Simulation summary

Task: estimate the MACE-MPA-0 (machine-learned potential) result for ordered Ba3.5Ca0.5Cd in P1, #1.
Answer: volume 51.2 Å³ per atom

Task: estimate the r²SCAN+D3(BJ) result for ScInS3 in P21/m, #11 (+1.5% uniaxial strain along [010]).
Answer: volume 24.7 Å³ per atom

Task: estimate the rSCAN result for LiNbPtZn in F-43m.
Answer: volume 14.5 Å³ per atom

Task: estimate the DFT (PBEsol) result for HfZrTa2Ge2 in I4mm (-0.5% uniaxial strain along [110]).
Answer: volume 18.0 Å³ per atom

Task: estimate the MS1 result for MgZnS2 in I-42d (+3% uniaxial strain along [110]).
Answer: volume 21.5 Å³ per atom

Task: estimate the r2SCAN meta-GGA result for InGaTe2 in P4/mmm (at 3 GPa).
Answer: volume 26.4 Å³ per atom

Task: estimate the r²SCAN+D4 result for ordered Zn0.5Cd0.5Se in P3m1, #156 (2 + 2 superlattice).
Answer: volume 25.4 Å³ per atom

Task: estimate the DFT (PBEsol) result for Co5Al in Amm2.
Answer: volume 10.7 Å³ per atom